Simulation summary

compound & case & method & remark & result \\
\hline
InGaZnO4 in the amorphous state & In atom (bonded to 5 O; to 6 O without the defect; 2.37 Å from the defect) at an O vacancy holding one H (charge +1; as H on metal; the missing O was bonded to 2 In, 1 Ga and 1 Zn; nearest metals Ga at 2.0 Å, In at 2.3 Å, Zn at 2.3 Å, In at 2.4 Å and Zn at 3.3 Å) & HSE06 on r2SCAN geometries & such values missed their lab check, which had only other elements; a learned potential made the glass; the sign means little, as η is near 1 & quadrupole coupling C_Q of ¹¹⁵In 221 MHz \\
amorphous In-Zn oxide (In:Zn = 1:1) & In atom (bonded to 5 O; 3.52 Å from the defect) at interstitial H (charge +1; as a hydroxyl; nearest metals Zn at 2.5 Å, In at 2.6 Å, In at 2.6 Å, Zn at 2.6 Å and Zn at 2.9 Å) & LAK on r2SCAN geometries & such values missed their lab check, which had only other elements; a learned potential made the glass; includes a lasting rearrangement of the glass & quadrupole coupling C_Q of ¹¹⁵In -98 MHz \\
In2O3 in the amorphous state & In atom (bonded to 5 O and 1 H; to 6 O without the defect; 2.32 Å from the defect) at an O vacancy holding one H (charge +1; as H on metal; the missing O was bonded to 4 In; nearest metals In at 1.9 Å, In at 2.2 Å, In at 2.3 Å, In at 2.5 Å and In at 3.7 Å) & LAK on r2SCAN geometries & such values missed their lab check, which had only other elements; a learned potential made the glass & quadrupole coupling C_Q of ¹¹⁵In 276 MHz \\
amorphous In-Ga-Zn oxide (In:Ga:Zn = 5:1:3) & In atom (bonded to 5 O at 2.06 to 2.35 Å), defect-free, quenched sample 4 & HSE06 on r2SCAN geometries & such values missed their lab check, which had only other elements; a learned potential made the glass & quadrupole coupling C_Q of ¹¹⁵In 168 MHz \\
amorphous oxide with a metal composition of In:Ga:Zn = 2:1:1 & In atom (bonded to 6 O; 3.75 Å from the defect) at an O vacancy (charge 0; the missing O was bonded to 3 In; nearest metals In at 1.7 Å, In at 1.9 Å, In at 2.3 Å, In at 3.1 Å and Ga at 3.3 Å) & LAK on r2SCAN geometries & such values missed their lab check, which had only other elements; a learned potential made the glass; the sign means little, as η is near 1 & quadrupole coupling C_Q of ¹¹⁵In 115 MHz \\
amorphous In-Ga-Zn oxide (In:Ga:Zn = 2:2:1) & In atom (bonded to 4 O at 2.06 to 2.16 Å), defect-free, quenched sample 2 & LAK on r2SCAN geometries & such values missed their lab check, which had only other elements; a learned potential made the glass & quadrupole coupling C_Q of ¹¹⁵In -291 MHz \\
amorphous oxide with a metal composition of In:Ga:Zn = 4:1:1 & In atom (bonded to 5 O; to 6 O without the defect; 3.75 Å from the defect) at interstitial H (charge -1; as H on metal; nearest metals In at 1.8 Å, In at 1.9 Å, Zn at 3.1 Å, In at 3.3 Å and Ga at 3.3 Å) & LAK on r2SCAN geometries & such values missed their lab check, which had only other elements; a learned potential made the glass; usually not the lowest form at this charge; the sign means little, as η is near 1 & quadrupole coupling C_Q of ¹¹⁵In 196 MHz \\
amorphous oxide with a metal composition of In:Ga:Zn = 5:1:6 & In atom (bonded to 5 O at 2.08 to 2.15 Å), pristine, quenched model 1 & LAK on r2SCAN geometries & such values missed their lab check, which had only other elements; a learned potential made the glass & quadrupole coupling C_Q of ¹¹⁵In 249 MHz \\
amorphous oxide with a metal composition of In:Ga:Zn = 2:1:2 & In atom (bonded to 5 O; 2.60 Å from the defect) at interstitial H (charge +1; as a hydroxyl; nearest metals In at 2.6 Å, Zn at 2.7 Å, In at 2.7 Å, In at 2.7 Å and In at 2.8 Å) & HSE06 on r2SCAN geometries & such values missed their lab check, which had only other elements; a learned potential made the glass & quadrupole coupling C_Q of ¹¹⁵In -164 MHz \\
amorphous oxide of In and Ga in the atomic ratio 1:1 & In atom (bonded to 5 O at 2.09 to 2.31 Å), pristine, quenched model 2 & HSE06 on r2SCAN geometries & such values missed their lab check, which had only other elements; a learned potential made the glass & quadrupole coupling C_Q of ¹¹⁵In -236 MHz \\
amorphous oxide with a metal composition of In:Ga:Zn = 3:1:2 & In atom (with a share of the trapped electrons; neighbours O at 2.23, 2.34, 2.36 and 2.60 Å; nearest metal In at 3.09 Å; 1.5 Å from the defect) at an O vacancy holding one H (charge -1; as H on metal; the missing O was bonded to 3 In; nearest metals In at 1.5 Å, In at 2.2 Å, Ga at 2.5 Å, In at 2.7 Å and In at 3.5 Å) & LAK on r2SCAN geometries & such values missed their lab check, which had only other elements; a learned potential made the glass; it may ionize in a larger cell; metals trap two of the electrons, and in HSE06 such forms are almost never as stable as charge +1; includes a lasting rearrangement of the glass & quadrupole coupling C_Q of ¹¹⁵In -304 MHz; field-gradient asymmetry η 0.56 \\